Computed values

PBEsol run on Pd2 Y3 [P4/mbm, #127] (remark: without LO-TO splitting) finished: top optical phonon = 166 cm-1
PBEsol run on As1 Cu1 Mg1 [P3m1, #156] (remark: without LO-TO splitting) finished: top optical phonon = 327 cm-1
PET-OMat-S (machine-learned potential) run on Co1 In8 [P-62m, #189] (remark: without LO-TO splitting) finished: top optical phonon = 154 cm-1
PET-MAD-S 1.6 (machine-learned potential) run on ZrTaC [C2/m] (remark: without LO-TO splitting) finished: top optical phonon = 639 cm-1
PBEsol run on Fe4 Mg1 Rh5 [P4/mmm, #123] (remark: without LO-TO splitting) finished: top optical phonon = 315 cm-1
PET-MAD-S 1.6 (machine-learned potential) run on Al2 As3 Ga3 Sb2 [Cm, #8] (remark: without LO-TO splitting) finished: top optical phonon = 347 cm-1
PET-MAD-S 1.6 (machine-learned potential) run on Mo2 Ti1 [P-3m1, #164] (remark: without LO-TO splitting) finished: top optical phonon = 242 cm-1
PET-OMAD-S (machine-learned potential) run on Ag2 Sn1 Zn2 [P4/mbm, #127] (remark: without LO-TO splitting) finished: top optical phonon = 208 cm-1
PET-MAD-S 1.6 (machine-learned potential) run on Cs2PbSbH [P21/m] (remark: without LO-TO splitting) finished: top optical phonon = 1335 cm-1
PBEsol run on Ag1 Bi1 Sn1 [I4mm, #107] (remark: without LO-TO splitting) finished: top optical phonon = 106 cm-1
rVV10 run on Ti3Se2 [I4/mmm] (remark: without LO-TO splitting) finished: top optical phonon = 312 cm-1
EAM (force field) run on Co1 Pt5 [P4/mmm, #123] (remark: without LO-TO splitting) finished: top optical phonon = 233 cm-1
PET-OMAD-S (machine-learned potential) run on Br4 I2 Rb2 Ti1 [C2/m, #12] (remark: without LO-TO splitting) finished: top optical phonon = 257 cm-1
PBEsol run on Co1 Pt1 W1 [Imm2, #44] (remark: without LO-TO splitting) finished: top optical phonon = 233 cm-1
PET-OMAD-S (machine-learned potential) run on Sr2LaRh [R3m] (remark: without LO-TO splitting) finished: top optical phonon = 138 cm-1
PBEsol run on Bi2 O7 Si2 [C2/m, #12] (remark: without LO-TO splitting) finished: top optical phonon = 1030 cm-1